DFT results

CdCl6In2Mn [R-3]
functional: r²SCAN+U+rVV10
atomic volume: 25.7 Å³/atom

Ni2PtSi4 [R-3m]
functional: r2SCAN
atomic volume: 13.6 Å³/atom